Computed values

BEEF-vdW predicts that a neutral O monovacancy (site 5 of 5) in M-type hexaferrite SrFe$_{12}$O$_{19}$ (64-atom cell) has a N(E) within ~0.4 eV of E$_F$ of 0.806 states/eV per atom, a spin polarization near the Fermi level of -65.25 %, a net μ$_{spin}$ per cell of 61.17 μ_B and a largest local spin magnetic moment μ$_{spin}$ of 3.701 μ_B.

r2SCAN+rVV10 gives P substituting for Te (site 4 of 4) in Hf$_4$PtSe$_6$Te$_4$ [P3m1] (25% P) a N(E) within ~0.4 eV of E$_F$ of 0.253 states/eV per atom.

DFT (PBEsol) gives WMo$_2$Ru$_5$ [Fmm2] a N(E) within ~0.4 eV of E$_F$ of 0.843 states/eV per atom, a G$_{VRH}$ of 155.8 GPa, a Young's modulus E in the Hill approximation of 402.0 GPa, a ν$_H$ of 0.290, a longitudinal wave speed c$_L$ in a polycrystal of 6.377 km/s and a transverse acoustic velocity v$_T$ in polycrystalline form of 3.467 km/s.

MS0 predicts that a neutral N monovacancy (6-fold site) in Hf$_3$Zr$_3$TiN$_8$ [R$\bar{3}$m] (60-atom cell) (remark: doubtful) has a N(E) within ~0.4 eV of E$_F$ of 0.202 states/eV per atom.

DFT (PBEsol) predicts that a substitutional Cr impurity in face-centered cubic Ni (1 in 27) (remark: doubtful) has a N(E) within ~0.4 eV of E$_F$ of 1.548 states/eV per atom, a spin polarization near the Fermi level of -50.67 %, a net μ$_{spin}$ per cell of 12.3 μ_B and a largest local spin magnetic moment μ$_{spin}$ of 0.899 μ_B.

DFT-LDA predicts that Se substituting for O in infinite-layer CaCuO$_2$ (1 in 16) has a N(E) within ~0.4 eV of E$_F$ of 0.245 states/eV per atom.

r2SCAN meta-GGA predicts that Ag substituting for Pt (next to 4 Mg and 8 Pt) in MgPt$_3$ [Cmmm] (8.33% Ag) has a N(E) within ~0.4 eV of E$_F$ of 0.577 states/eV per atom.

r2SCAN-L gives neutral H at an interstitial site in HfTi$_4$Se$_8$Te$_2$ [P$\bar{3}$m1] (45-atom cell) a N(E) within ~0.4 eV of E$_F$ of 0.417 states/eV per atom.